L10 PtCo (P4/mmm), +3% (001) biaxial strain; LDA; μ_orb of the most magnetic element 0.093 Bohr magnetons; strain energy per atom 25.74 meV atom⁻¹; mean in-plane normal stress in the tension-positive convention 9.618 GPa